Calculated properties

crystal; method; remark; activation enthalpy at 298 K (from separated reactants, triplet path) [kJ/mol]
gas-phase ligand exchange via proton transfer PtF6 + CH3C(O)OH → Pt(CH3C(O)O)F5 + HF; PBE0-D3(BJ)//ωB97X-D3(BJ); "the same calculation in ωB97M-V missed its lab check on activation energies; strong spin-orbit coupling is left out"; 12.6